crystal  space group  theory  result
NbFe4Co  F-43m, #216  r2SCAN  mean Bader basin volume V_Bader of Nb 14.0 Å^3; mean Bader basin volume V_Bader of Fe 12.1 Å^3; mean Bader basin volume V_Bader of Co 13.3 Å^3
Cs3GeTe3  C2/c, #15  r2SCAN+rVV10  mean Bader basin volume V_Bader of Cs 40.6 Å^3; mean Bader basin volume V_Bader of Ge 20.9 Å^3; mean Bader basin volume V_Bader of Te 53.7 Å^3
Ca8Pd3Pt2  Cmmm, #65  r2SCAN  mean Bader basin volume V_Bader of Ca 16.0 Å^3; mean Bader basin volume V_Bader of Pd 38.4 Å^3; mean Bader basin volume V_Bader of Pt 48.2 Å^3
La3Rh2PdIn3  P-62m, #189  r2SCAN  mean Bader basin volume V_Bader of La 22.3 Å^3; mean Bader basin volume V_Bader of Rh 25.9 Å^3; mean Bader basin volume V_Bader of Pd 22.8 Å^3; mean Bader basin volume V_Bader of In 23.3 Å^3
TaV5Ru6  Cmmm, #65  r2SCAN  mean Bader basin volume V_Bader of Ta 12.8 Å^3; mean Bader basin volume V_Bader of V 9.5 Å^3; mean Bader basin volume V_Bader of Ru 17.8 Å^3
wurtzite cuprous hydride  -  r2SCAN  mean Bader basin volume V_Bader of Cu 11.7 Å^3; mean Bader basin volume V_Bader of H 4.1 Å^3
Na2MnSe2  Ibam, #72  r2SCAN+rVV10  mean Bader basin volume V_Bader of Na 10.1 Å^3; mean Bader basin volume V_Bader of Mn 14.1 Å^3; mean Bader basin volume V_Bader of Se 41.7 Å^3
Cu3Si (tricopper silicide)  Pm-3n, #223  r2SCAN  mean Bader basin volume V_Bader of Cu 11.2 Å^3; mean Bader basin volume V_Bader of Si 13.7 Å^3